Relaxed structures from a DFT study of these cases:
- interstitial Ar in MoN (Pnma); Ar takes a site of N and pushes that atom out
- a neutral Mo vacancy in MoN (Pnma)
- Ar trapped at a vacancy of Mo in MoN (Pnma)
- a neutral N vacancy in MoN (Pnma)
- Ar trapped at a vacancy of N in MoN (Pnma)
- Ar migration by the interstitial mechanism in MoN (Pnma); at rest Ar takes a site of N and pushes that atom out

They can include metastable forms, forms that only their symmetry keeps from distorting, and reference structures, such as a clean host or a free molecule. Many lattices were held, and may come from another functional. Learned potentials proposed many of the starting structures, and made any amorphous part.

A supercell (1 Ar, 48 Mo and 48 N atoms), relaxed in r2SCAN:
97
Lattice="-5.6243 -8.5706 0 -5.6243 8.5706 0 -5.6243 0 -10.0441" pbc="T T T"
N -12.695 -0.742 -9.666
N -6.873 -0.747 -9.673
N -12.599 2.138 -9.691
N -6.949 2.127 -9.659
N -12.527 -3.523 -9.649
N -12.673 5.022 -9.633
Mo -11.201 0.5 -9.069
Mo -14.171 0.778 -9.109
Mo -8.353 0.564 -8.962
Mo -8.471 -5.083 -8.918
Mo -14.078 -2.203 -8.915
Mo -8.429 -2.084 -8.941
Mo -8.362 3.692 -8.942
Mo -11.315 3.75 -8.814
Mo -11.244 -2.095 -8.678
Mo -5.621 0.775 -8.668
Mo -11.257 6.375 -8.654
Mo -11.251 -5.048 -8.647
N -9.777 -3.56 -7.98
N -9.778 7.845 -7.988
N -9.766 -6.425 -7.917
N -9.754 -0.688 -7.934
N -10.585 2.07 -7.908
N -9.222 2.102 -7.941
N -9.755 4.962 -7.909
N -12.765 -2.113 -7.142
N -7.114 -2.146 -7.091
Ar -12.761 0.744 -7.139
N -7.083 0.695 -7.147
N -12.761 3.537 -7.115
N -7.077 3.583 -7.064
Mo -11.251 -3.529 -6.424
Mo -5.634 -0.67 -6.423
Mo -5.641 2.082 -6.402
Mo -11.265 4.966 -6.39
Mo -11.137 -0.919 -6.262
Mo -8.442 -3.612 -6.148
Mo -8.409 -0.641 -6.15
Mo -8.377 2.087 -6.075
Mo -8.423 5.045 -6.136
Mo -8.569 7.672 -6.076
Mo -8.591 -6.229 -6.04
Mo -11.231 2.363 -5.988
N -10.016 -4.944 -5.385
N -9.834 -2.176 -5.442
N -9.924 0.719 -5.424
N -4.317 0.712 -5.401
N -9.811 3.604 -5.412
N -9.981 6.379 -5.406
N -12.617 -0.708 -4.661
N -6.966 -3.582 -4.622
N -6.938 -0.704 -4.585
N -6.902 2.134 -4.582
N -6.936 5.025 -4.592
N -7.075 -6.396 -4.531
Mo -8.431 -2.177 -3.893
Mo -2.84 0.661 -3.893
Mo -8.42 0.752 -3.854
Mo -8.398 3.554 -3.873
Mo -8.466 -4.909 -3.818
Mo -8.439 6.43 -3.834
Mo -5.633 -2.227 -3.671
Mo -11.252 -2.053 -3.722
Mo -11.255 0.714 -3.718
Mo -5.627 -4.963 -3.613
Mo -5.618 0.759 -3.599
Mo -5.623 3.569 -3.61
N -9.742 -0.689 -2.972
N -4.114 -3.583 -2.898
N -9.816 -3.519 -2.873
N -4.18 -0.746 -2.928
N -9.776 2.147 -2.945
N -4.122 2.166 -2.909
N -7.122 -7.883 -2.146
N -7.094 -4.945 -2.079
N -7.142 -2.131 -2.146
N -7.131 0.726 -2.07
N -7.142 3.556 -2.102
N -7.071 6.396 -2.121
Mo -5.653 -6.48 -1.427
Mo -11.257 -0.68 -1.422
Mo -5.642 -0.746 -1.403
Mo -5.632 -3.461 -1.347
Mo -5.621 2.165 -1.346
Mo -5.64 4.888 -1.282
Mo -8.483 -0.771 -1.185
Mo -2.786 -0.712 -1.186
Mo -8.463 2.218 -1.197
Mo -8.447 -3.525 -1.147
Mo -2.785 2.151 -1.137
Mo -8.463 4.98 -1.129
N -9.97 0.726 -0.475
N -4.216 0.695 -0.496
N -4.355 -5.005 -0.42
N -9.976 -2.166 -0.411
N -4.278 -2.115 -0.412
N -4.25 3.539 -0.379

A supercell (1 Ar, 48 Mo and 48 N atoms), relaxed in r2SCAN:
97
Lattice="-5.6243 -8.5706 0 -5.6243 8.5706 0 -5.6243 0 -10.0441" pbc="T T T"
N -12.593 -0.689 -9.668
N -6.94 2.2 -9.708
N -12.543 4.971 -9.681
N -12.577 -3.529 -9.592
N -6.94 -0.709 -9.626
N -12.611 2.113 -9.585
Mo -14.156 0.678 -9.117
Mo -8.414 -2.219 -8.957
Mo -8.431 -4.945 -8.907
Mo -14.074 -2.066 -8.889
Mo -8.389 0.808 -8.948
Mo -8.427 3.565 -8.903
Mo -11.111 0.648 -8.849
Mo -11.23 -2.076 -8.714
Mo -5.633 0.814 -8.704
Mo -11.234 3.605 -8.656
Mo -11.267 6.355 -8.655
Mo -11.243 -5.035 -8.646
N -9.858 7.891 -8.057
N -9.767 -3.556 -7.952
N -9.615 -0.708 -8.049
N -9.734 -6.403 -7.95
N -9.743 2.143 -7.948
N -9.758 4.989 -7.935
N -7.094 0.754 -7.188
N -7.112 -2.174 -7.102
N -12.714 -2.08 -7.122
Ar -12.894 0.634 -7.073
N -12.771 3.51 -7.132
N -7.085 3.567 -7.093
Mo -11.024 -0.842 -6.454
Mo -5.671 -0.658 -6.453
Mo -11.249 -3.52 -6.443
Mo -5.624 2.083 -6.398
Mo -11.276 4.907 -6.389
Mo -11.123 2.288 -6.332
Mo -8.392 -0.637 -6.191
Mo -8.424 4.975 -6.193
Mo -8.73 7.487 -6.237
Mo -8.425 -3.625 -6.127
Mo -8.392 2.072 -6.146
Mo -8.566 -6.227 -6.042
N -9.821 -2.174 -5.457
N -10 -4.947 -5.393
N -9.883 0.744 -5.443
N -4.29 0.677 -5.391
N -9.849 3.58 -5.433
N -10.108 6.304 -5.403
N -11.93 -0.664 -4.675
N -6.919 -0.699 -4.657
N -6.929 5.06 -4.663
N -6.96 -6.446 -4.646
N -6.956 -3.604 -4.575
N -13.272 -0.659 -4.637
N -6.935 2.128 -4.581
Mo -8.389 -2.074 -3.926
Mo -8.402 0.646 -3.899
Mo -8.413 3.64 -3.896
Mo -8.538 6.285 -3.851
Mo -8.446 -5.006 -3.808
Mo -5.625 -5.07 -3.689
Mo -2.872 0.93 -3.724
Mo -11.171 -2.281 -3.622
Mo -5.638 -2.114 -3.596
Mo -5.63 0.633 -3.633
Mo -11.141 0.865 -3.603
Mo -5.637 3.654 -3.616
N -9.704 -3.562 -2.884
N -4.205 -3.63 -2.874
N -9.763 -0.737 -2.924
N -4.132 -0.713 -2.896
N -9.672 2.197 -2.929
N -4.278 2.198 -2.907
N -7.041 -7.857 -2.123
N -7.137 -5.004 -2.117
N -7.115 -2.129 -2.091
N -7.158 0.684 -2.096
N -7.1 3.59 -2.101
N -7.139 6.397 -2.147
Mo -5.614 -6.343 -1.37
Mo -5.648 -3.614 -1.362
Mo -11.254 -0.78 -1.429
Mo -5.623 -0.66 -1.357
Mo -5.651 2.082 -1.357
Mo -5.624 5.028 -1.358
Mo -8.454 -0.807 -1.173
Mo -2.799 2.075 -1.223
Mo -8.437 2.211 -1.153
Mo -8.441 -3.548 -1.096
Mo -2.788 -0.691 -1.145
Mo -8.449 4.943 -1.149
N -9.949 0.726 -0.515
N -4.317 -4.987 -0.364
N -9.942 -2.161 -0.38
N -4.286 -2.146 -0.448
N -4.266 0.71 -0.449
N -4.306 3.549 -0.406

A supercell (1 Ar, 48 Mo and 48 N atoms), relaxed in r2SCAN:
97
Lattice="-5.6243 -8.5706 0 -5.6243 8.5706 0 -5.6243 0 -10.0441" pbc="T T T"
N -12.636 -0.688 -9.66
N -6.951 2.181 -9.672
N -12.561 4.951 -9.664
N -12.549 -3.514 -9.622
N -6.934 -0.737 -9.621
N -12.61 2.108 -9.621
Mo -14.204 0.713 -9.271
Mo -11.15 0.657 -9.024
Mo -8.455 -4.969 -8.915
Mo -14.076 -2.155 -8.928
Mo -8.419 -2.204 -8.933
Mo -8.421 0.729 -8.926
Mo -8.428 3.622 -8.929
Mo -11.277 -5.022 -8.657
Mo -11.234 -2.058 -8.678
Mo -5.642 0.784 -8.693
Mo -11.238 3.599 -8.674
Mo -11.271 6.352 -8.646
N -9.815 -6.352 -7.993
N -9.635 -0.773 -8.017
N -9.674 2.207 -8.025
N -9.869 7.807 -8.049
N -9.778 -3.561 -7.946
N -9.747 5 -7.911
Ar -13.52 0.71 -7.165
N -11.377 0.713 -7.18
N -7.106 0.731 -7.166
N -7.112 -2.165 -7.098
N -12.77 -2.071 -7.136
N -12.76 3.531 -7.135
N -7.116 3.581 -7.095
Mo -11.257 -3.505 -6.429
Mo -5.654 -0.659 -6.443
Mo -5.652 2.09 -6.411
Mo -11.256 4.944 -6.388
Mo -11.184 -0.904 -6.174
Mo -8.431 -0.632 -6.169
Mo -11.157 2.344 -6.194
Mo -8.43 -3.573 -6.128
Mo -8.43 2.069 -6.146
Mo -8.428 5.015 -6.146
Mo -8.593 -6.104 -6.005
Mo -8.595 7.548 -5.977
N -10.058 -4.912 -5.383
N -9.83 -2.178 -5.418
N -4.33 0.717 -5.369
N -9.822 3.621 -5.407
N -10.051 6.345 -5.372
N -9.883 0.709 -5.319
N -6.989 -6.415 -4.646
N -6.952 -3.588 -4.59
N -12.626 -0.732 -4.603
N -6.911 -0.699 -4.629
N -6.934 2.121 -4.58
N -6.93 5.013 -4.633
Mo -8.405 -2.091 -3.9
Mo -8.418 0.666 -3.861
Mo -2.84 0.759 -3.875
Mo -8.406 3.596 -3.891
Mo -8.456 -4.984 -3.784
Mo -8.446 6.325 -3.79
Mo -5.624 -5.026 -3.695
Mo -11.242 -2.178 -3.681
Mo -5.623 -2.164 -3.616
Mo -11.263 0.738 -3.649
Mo -5.62 0.679 -3.624
Mo -5.628 3.641 -3.615
N -9.738 2.152 -2.957
N -4.144 -3.616 -2.878
N -9.726 -3.534 -2.886
N -9.788 -0.728 -2.949
N -4.128 -0.745 -2.925
N -4.188 2.169 -2.923
N -7.088 -7.846 -2.097
N -7.128 -4.97 -2.129
N -7.112 -2.116 -2.092
N -7.136 0.697 -2.094
N -7.108 3.559 -2.09
N -7.13 6.373 -2.125
Mo -5.643 -6.344 -1.423
Mo -5.638 -3.576 -1.355
Mo -11.271 -0.8 -1.425
Mo -5.615 -0.682 -1.375
Mo -5.631 2.089 -1.368
Mo -5.63 4.999 -1.342
Mo -8.469 -0.79 -1.227
Mo -8.465 2.21 -1.226
Mo -8.44 -3.544 -1.125
Mo -2.78 -0.724 -1.139
Mo -2.798 2.152 -1.149
Mo -8.447 4.964 -1.125
N -10.049 0.723 -0.564
N -4.184 0.712 -0.543
N -4.336 -4.994 -0.395
N -9.96 -2.169 -0.398
N -4.291 -2.143 -0.426
N -4.294 3.576 -0.424

A supercell (1 Ar, 48 Mo and 48 N atoms), relaxed in r2SCAN:
97
Lattice="-5.6243 -8.5706 0 -5.6243 8.5706 0 -5.6243 0 -10.0441" pbc="T T T"
N -6.978 2.15 -9.655
N -12.544 -3.529 -9.645
N -12.658 -0.739 -9.632
N -6.924 -0.7 -9.63
N -12.585 2.101 -9.646
N -12.634 4.91 -9.626
Mo -14.147 0.746 -9.103
Mo -11.222 0.587 -8.962
Mo -8.454 -5.124 -8.88
Mo -14.092 -2.223 -8.915
Mo -8.428 -2.1 -8.925
Mo -8.452 0.649 -8.891
Mo -8.428 3.661 -8.905
Mo -11.275 -5.02 -8.668
Mo -11.245 -2.108 -8.674
Mo -5.666 0.8 -8.679
Mo -11.25 3.568 -8.719
Mo -11.307 6.313 -8.703
N -10.017 7.8 -8.219
N -9.762 -3.591 -7.972
N -9.69 2.188 -8.005
N -9.79 -6.411 -7.922
N -9.736 -0.763 -7.93
N -9.766 4.99 -7.908
N -12.681 -2.184 -7.166
N -11.725 0.768 -7.186
N -7.136 0.767 -7.17
N -12.788 3.445 -7.165
N -7.14 -2.178 -7.135
N -7.133 3.613 -7.096
Ar -13.832 0.039 -6.824
Mo -5.716 -0.694 -6.544
Mo -11.341 4.852 -6.487
Mo -11.257 -3.539 -6.435
Mo -5.685 2.166 -6.422
Mo -11.266 -0.93 -6.188
Mo -8.453 -0.617 -6.174
Mo -8.465 2.102 -6.158
Mo -11.201 2.299 -6.199
Mo -8.557 -6.236 -6.053
Mo -8.463 -3.617 -6.129
Mo -8.486 5.137 -6.113
N -4.723 -2.324 -5.604
N -9.977 -4.957 -5.394
N -9.85 -2.157 -5.426
N -9.902 0.698 -5.355
N -9.845 3.644 -5.428
N -4.444 0.913 -5.279
Mo -3.564 -0.949 -4.999
N -6.945 -6.386 -4.611
N -6.988 -3.593 -4.604
N -6.885 -0.7 -4.634
N -6.976 2.139 -4.585
N -6.89 4.991 -4.618
N -12.688 -0.71 -4.539
Mo -8.393 -2.064 -3.909
Mo -8.402 0.646 -3.884
Mo -8.419 3.571 -3.906
Mo -8.437 -4.961 -3.832
Mo -5.607 -4.963 -3.657
Mo -5.606 -2.248 -3.686
Mo -11.199 -2.042 -3.693
Mo -11.23 0.662 -3.68
Mo -5.632 0.796 -3.575
Mo -2.757 1.013 -3.649
Mo -5.625 3.545 -3.619
Mo -8.227 6.086 -3.5
N -9.74 2.134 -2.975
N -4.144 -3.629 -2.855
N -9.756 -3.534 -2.912
N -9.726 -0.703 -2.907
N -4.02 -0.686 -2.894
N -4.176 2.238 -2.835
N -7.101 -2.111 -2.152
N -7.054 -7.845 -2.089
N -7.089 -4.965 -2.08
N -7.132 3.557 -2.121
N -7.137 0.714 -2.049
N -6.925 6.43 -1.947
Mo -5.609 -6.448 -1.424
Mo -5.626 -3.464 -1.352
Mo -5.613 -0.747 -1.379
Mo -11.213 -0.644 -1.384
Mo -5.637 2.185 -1.326
Mo -5.604 4.862 -1.334
Mo -8.452 -0.796 -1.162
Mo -8.453 2.236 -1.177
Mo -8.431 -3.51 -1.142
Mo -2.768 -0.658 -1.129
Mo -2.792 2.089 -1.127
Mo -8.446 4.948 -1.072
N -4.249 0.714 -0.498
N -9.915 0.763 -0.475
N -4.352 -4.989 -0.403
N -9.97 -2.196 -0.434
N -4.246 -2.119 -0.43
N -4.231 3.565 -0.387

A supercell (1 Ar, 48 Mo and 48 N atoms), relaxed in r2SCAN:
97
Lattice="-5.6243 -8.5706 0 -5.6243 8.5706 0 -5.6243 0 -10.0441" pbc="T T T"
N -12.587 -3.547 -9.711
N -6.957 -0.766 -9.654
N -12.558 2.127 -9.662
N -12.567 4.995 -9.656
N -12.556 -0.694 -9.598
N -6.975 2.188 -9.602
Mo -8.426 -5.04 -8.916
Mo -14.055 -2.162 -8.892
Mo -8.45 -2.142 -8.877
Mo -8.424 0.667 -8.947
Mo -14.059 0.761 -8.888
Mo -8.438 3.679 -8.893
Mo -11.262 -4.932 -8.738
Mo -11.219 -2.207 -8.716
Mo -11.22 0.78 -8.68
Mo -11.207 3.526 -8.704
Mo -11.264 6.462 -8.724
Mo -5.644 0.674 -8.641
N -9.84 -6.425 -7.959
N -9.739 -3.585 -7.964
N -9.782 5.017 -7.957
N -9.791 -0.71 -7.948
N -9.72 2.141 -7.946
N -9.787 7.871 -7.934
N -12.582 -2.255 -7.183
N -7.174 -2.147 -7.159
N -12.722 0.734 -7.233
N -7.189 0.699 -7.198
N -7.175 3.604 -7.162
N -12.594 3.667 -7.197
Mo -8.347 -6.042 -6.484
Mo -13.946 -1.094 -6.458
Mo -5.73 2.291 -6.465
Mo -11.234 -3.646 -6.418
Mo -5.717 -0.868 -6.431
Mo -11.25 -0.622 -6.406
Mo -11.255 2.073 -6.385
Mo -11.242 5.058 -6.442
Mo -8.445 -3.535 -6.178
Mo -8.436 4.967 -6.165
Mo -8.456 -0.658 -6.125
Mo -8.465 2.09 -6.132
N -9.922 -2.141 -5.47
N -9.921 3.586 -5.47
N -9.914 -5.05 -5.421
N -9.941 0.71 -5.404
N -5.341 0.72 -5.447
N -9.917 6.451 -5.424
Ar -8.84 -7.84 -5.309
N -6.923 -3.549 -4.649
N -12.55 -0.81 -4.593
N -7.043 2.207 -4.553
N -6.906 4.978 -4.616
N -6.856 -6.349 -4.546
N -7.041 -0.771 -4.524
Mo -8.405 -4.935 -3.876
Mo -8.446 -2.2 -3.91
Mo -8.451 0.734 -3.877
Mo -8.452 3.608 -3.905
Mo -8.406 6.372 -3.884
Mo -5.608 -4.92 -3.651
Mo -11.244 0.636 -3.681
Mo -5.62 -2.159 -3.638
Mo -11.217 -2.1 -3.646
Mo -5.624 3.5 -3.636
Mo -5.713 0.741 -3.537
Mo -2.661 0.704 -3.199
N -9.791 -3.607 -2.936
N -4.115 -3.539 -2.891
N -9.72 -0.719 -2.903
N -4.172 -0.702 -2.928
N -9.786 2.141 -2.933
N -4.13 2.135 -2.909
N -7.081 -4.999 -2.13
N -7.126 -2.173 -2.08
N -7.161 0.718 -2.075
N -7.127 3.569 -2.076
N -7.077 6.432 -2.13
N -6.844 -7.87 -1.885
Mo -5.591 -6.32 -1.371
Mo -5.613 -3.602 -1.371
Mo -11.205 -0.825 -1.354
Mo -5.663 -0.702 -1.359
Mo -5.617 5.022 -1.395
Mo -5.651 2.119 -1.347
Mo -8.434 -3.696 -1.206
Mo -8.425 5.108 -1.175
Mo -2.834 -0.771 -1.119
Mo -8.446 -0.664 -1.081
Mo -8.458 2.073 -1.107
Mo -2.826 2.167 -1.102
N -4.23 -4.958 -0.406
N -9.855 -2.194 -0.4
N -4.312 -2.118 -0.432
N -9.967 0.705 -0.384
N -4.303 0.711 -0.423
N -4.303 3.535 -0.431

A supercell (1 Ar, 48 Mo and 48 N atoms), relaxed in r2SCAN:
97
Lattice="-5.6243 -8.5706 0 -5.6243 8.5706 0 -5.6243 0 -10.0441" pbc="T T T"
N -12.529 5.048 -9.653
N -12.57 -3.567 -9.621
N -12.586 -0.713 -9.646
N -7.026 2.184 -9.582
N -7.037 -0.748 -9.55
N -12.355 2.196 -9.463
Mo -14.046 -2.103 -8.954
Mo -8.422 -4.901 -8.864
Mo -8.447 -2.177 -8.89
Mo -8.448 0.76 -8.92
Mo -8.463 3.584 -8.928
Mo -11.231 -2.093 -8.672
Mo -11.235 6.423 -8.657
Mo -11.293 -5.057 -8.561
Mo -11.22 0.629 -8.646
Mo -5.678 0.735 -8.565
Mo -11.221 3.665 -8.649
Mo -13.951 0.698 -8.444
N -9.801 7.887 -7.972
N -9.764 -6.421 -7.939
N -9.803 -3.583 -7.935
N -9.711 -0.725 -7.915
N -9.789 2.15 -7.948
N -9.714 5.072 -7.921
N -12.732 -2.131 -7.17
N -12.701 3.577 -7.154
N -7.131 -2.166 -7.101
N -7.16 0.728 -7.112
N -7.165 3.576 -7.065
N -12.59 0.688 -6.972
Mo -11.258 -3.533 -6.396
Mo -11.225 -0.807 -6.375
Mo -5.651 -0.703 -6.39
Mo -11.231 2.215 -6.407
Mo -11.248 4.983 -6.402
Mo -5.648 2.125 -6.349
Mo -8.435 -6.413 -6.212
Mo -8.443 -3.698 -6.206
Mo -14.077 -0.725 -6.191
Mo -8.447 5.132 -6.191
Mo -8.435 -0.678 -6.132
Mo -8.472 2.059 -6.149
N -4.278 0.731 -5.491
N -9.887 3.616 -5.479
N -9.951 -5.046 -5.448
N -9.832 -2.178 -5.433
N -9.964 0.665 -5.434
N -9.96 6.451 -5.433
N -6.986 -3.571 -4.66
N -6.937 -6.409 -4.615
N -12.632 -0.771 -4.642
N -6.886 -0.726 -4.613
N -6.974 2.102 -4.626
N -6.909 5 -4.636
Mo -8.356 3.611 -4.074
Mo -8.446 -4.996 -3.892
Mo -8.425 -2.088 -3.852
Mo -8.417 0.64 -3.896
Mo -2.804 0.741 -3.942
Mo -8.443 6.378 -3.87
Mo -5.657 -4.952 -3.698
Mo -5.592 -2.243 -3.664
Mo -11.237 -2.118 -3.729
Mo -11.281 0.583 -3.676
Mo -5.566 0.75 -3.69
Mo -5.597 3.488 -3.645
N -9.95 2.065 -3.132
N -9.77 -3.577 -2.968
N -4.135 -0.718 -2.959
N -4.058 -3.607 -2.908
N -9.774 -0.71 -2.89
N -4.123 2.129 -2.896
N -6.999 0.609 -2.284
N -7.185 -7.856 -2.169
N -7.091 6.466 -2.21
N -7.202 -4.98 -2.146
N -6.992 -2.245 -2.12
N -7.043 3.567 -2.102
Mo -9.03 3.135 -1.69
Mo -5.816 -6.381 -1.387
Mo -5.639 -3.689 -1.366
Mo -8.324 -1 -1.372
Mo -11.282 -0.849 -1.41
Mo -5.589 -0.662 -1.389
Mo -5.696 2.046 -1.396
Mo -5.604 5.027 -1.425
Mo -8.442 -3.574 -1.14
Mo -2.822 -0.64 -1.127
Mo -2.897 2.128 -1.104
Mo -8.316 5.323 -1.114
Ar -8.575 1.231 -0.646
N -9.924 -2.123 -0.418
N -4.327 -2.136 -0.406
N -10.747 0.656 -0.375
N -4.319 0.696 -0.379
N -4.312 3.587 -0.445
N -4.564 -5.028 -0.191

A supercell (1 Ar, 48 Mo and 48 N atoms), relaxed in r2SCAN:
97
Lattice="-5.6243 -8.5706 0 -5.6243 8.5706 0 -5.6243 0 -10.0441" pbc="T T T"
N -12.582 -0.712 -9.672
N -12.627 -3.544 -9.559
N -6.972 -0.689 -9.597
N -11.853 2.155 -9.556
N -6.998 2.153 -9.587
N -12.547 4.997 -9.614
Mo -14.067 -2.099 -8.91
Mo -8.474 0.785 -8.93
Mo -8.464 3.524 -8.921
Mo -8.419 -2.141 -8.829
Mo -14.138 0.488 -8.761
Mo -8.521 -4.765 -8.72
Mo -11.243 -2.103 -8.678
Mo -5.657 0.795 -8.653
Mo -11.222 0.573 -8.632
Mo -11.198 3.719 -8.628
Mo -11.24 6.412 -8.63
Mo -11.316 -5.063 -8.543
N -9.734 -6.419 -7.919
N -9.82 -3.518 -7.878
N -9.715 -0.73 -7.907
N -9.766 2.135 -7.885
N -9.711 5.048 -7.925
N -9.834 7.839 -7.896
N -12.751 -2.111 -7.168
N -12.699 3.564 -7.15
N -7.112 -2.167 -7.074
N -12.7 0.725 -7.107
N -7.133 0.712 -7.147
N -7.155 3.557 -7.045
Mo -11.27 -3.502 -6.369
Mo -5.636 -0.703 -6.367
Mo -5.629 2.087 -6.367
Mo -11.236 2.197 -6.38
Mo -11.237 -0.763 -6.342
Mo -11.228 4.969 -6.337
Mo -8.435 -6.377 -6.18
Mo -8.431 -3.663 -6.203
Mo -14.055 -0.714 -6.222
Mo -8.448 2.035 -6.176
Mo -8.437 5.114 -6.17
Mo -8.434 -0.688 -6.136
N -4.265 0.712 -5.472
N -9.846 3.58 -5.469
N -9.947 -4.997 -5.449
N -9.877 -2.168 -5.424
N -9.95 0.681 -5.437
N -9.943 6.466 -5.414
N -6.974 -6.449 -4.617
N -6.938 -3.563 -4.615
N -12.595 -0.755 -4.649
N -6.94 -0.718 -4.621
N -6.903 2.092 -4.62
N -6.931 5.045 -4.628
Mo -8.271 3.553 -4.107
Mo -8.409 -4.969 -3.881
Mo -8.432 -2.149 -3.872
Mo -8.409 0.691 -3.895
Mo -2.809 0.684 -3.936
Mo -8.434 6.452 -3.868
Mo -5.663 -5.046 -3.789
Mo -11.227 -2.137 -3.67
Mo -5.631 -2.074 -3.693
Mo -11.266 0.639 -3.719
Mo -5.585 0.66 -3.659
Mo -5.57 3.612 -3.667
N -9.785 1.96 -3.156
N -4.155 -3.464 -2.994
N -4.135 2.157 -2.97
N -9.742 -3.575 -2.921
N -9.75 -0.729 -2.928
N -4.1 -0.716 -2.909
N -7.153 -7.859 -2.151
N -7.008 0.652 -2.153
N -7.109 3.64 -2.189
N -7.159 -5.001 -2.087
N -7.122 -2.118 -2.145
N -7.027 6.471 -2.149
Mo -9.553 3.43 -1.941
Mo -5.645 2.191 -1.499
Mo -5.637 -0.752 -1.422
Mo -11.277 -0.663 -1.428
Mo -5.591 4.913 -1.4
Mo -5.755 -6.642 -1.185
Mo -5.671 -3.424 -1.249
Mo -8.425 -3.519 -1.121
Mo -8.485 -0.821 -1.149
Mo -2.834 -0.668 -1.115
Mo -2.853 2.151 -1.143
Mo -8.267 5.329 -1.064
N -4.301 0.685 -0.467
Ar -8.264 2.088 -0.526
N -4.239 3.618 -0.459
N -9.982 -2.161 -0.408
N -4.28 -2.1 -0.35
N -10.081 0.527 -0.304
N -4.603 -4.86 -0.137

A supercell (1 Ar, 48 Mo and 48 N atoms), relaxed in r2SCAN:
97
Lattice="-5.6243 -8.5706 0 -5.6243 8.5706 0 -5.6243 0 -10.0441" pbc="T T T"
N -12.494 -3.596 -9.677
N -6.881 -0.731 -9.65
N -6.986 2.165 -9.663
N -12.646 -0.669 -9.649
N -12.551 2.132 -9.611
N -12.581 4.998 -9.62
Mo -13.98 -2.208 -9.138
Mo -14.131 0.779 -9.116
Mo -11.172 0.632 -8.966
Mo -8.421 -5.033 -8.917
Mo -8.398 -2.086 -8.901
Mo -8.425 0.65 -8.932
Mo -8.412 3.63 -8.905
Mo -11.219 -5.08 -8.699
Mo -11.218 -2.072 -8.674
Mo -5.638 0.814 -8.743
Mo -11.229 3.618 -8.679
Mo -11.273 6.39 -8.619
N -15.445 -0.725 -8.393
N -9.764 -3.559 -7.978
N -9.683 2.188 -8.007
N -9.729 -6.415 -7.926
N -9.711 -0.767 -7.931
N -9.667 4.971 -7.949
N -12.756 -2.196 -7.172
N -7.142 0.722 -7.187
N -11.717 0.794 -7.205
N -6.999 3.501 -7.189
N -7.12 -2.131 -7.072
N -12.744 3.548 -7.123
Mo -9.284 6.745 -6.778
Ar -13.796 0.157 -6.703
Mo -11.2 -3.482 -6.425
Mo -5.636 2.058 -6.426
Mo -11.262 4.927 -6.315
Mo -8.425 -3.604 -6.156
Mo -11.234 -0.917 -6.222
Mo -5.75 -0.514 -6.198
Mo -8.467 2.064 -6.185
Mo -11.219 2.339 -6.212
Mo -8.456 -0.676 -6.138
Mo -8.225 4.677 -6.111
Mo -8.552 -6.219 -6.008
N -10.009 -4.941 -5.411
N -9.845 -2.178 -5.419
N -9.93 0.723 -5.362
N -9.849 3.632 -5.373
N -4.643 -2.061 -5.169
N -4.419 0.808 -5.244
N -6.999 -6.403 -4.574
N -6.958 -3.588 -4.614
N -12.572 -0.672 -4.608
N -6.924 2.133 -4.637
N -6.938 5.011 -4.563
N -6.997 -0.69 -4.486
Mo -8.443 -2.186 -3.878
Mo -8.444 0.783 -3.878
Mo -8.486 6.546 -3.933
Mo -8.453 -4.899 -3.847
Mo -2.843 0.672 -3.782
Mo -8.409 3.515 -3.841
Mo -5.609 -4.955 -3.668
Mo -11.265 -2.077 -3.697
Mo -11.265 0.686 -3.639
Mo -5.625 0.814 -3.581
Mo -5.628 3.544 -3.602
Mo -5.678 -2.225 -3.529
N -9.744 -0.705 -2.961
N -9.801 -3.562 -2.895
N -4.067 -3.557 -2.901
N -4.182 -0.727 -2.885
N -9.783 2.161 -2.916
N -4.136 2.185 -2.902
N -7.107 -4.965 -2.151
N -7.112 6.423 -2.167
N -7.081 -7.888 -2.062
N -7.136 0.738 -2.092
N -7.126 3.54 -2.058
N -7.149 -2.156 -2.035
Mo -5.628 -6.378 -1.395
Mo -11.244 -0.776 -1.407
Mo -5.631 -0.664 -1.351
Mo -5.645 4.994 -1.382
Mo -5.61 -3.591 -1.333
Mo -5.608 2.104 -1.286
Mo -8.448 -3.692 -1.173
Mo -2.789 -0.797 -1.163
Mo -8.458 -0.668 -1.216
Mo -8.437 2.13 -1.189
Mo -2.792 2.16 -1.187
Mo -8.438 5.061 -1.119
N -9.902 -2.204 -0.5
N -4.17 0.696 -0.536
N -9.985 0.751 -0.492
N -4.255 -5.004 -0.435
N -4.305 -2.129 -0.395
N -4.316 3.559 -0.384
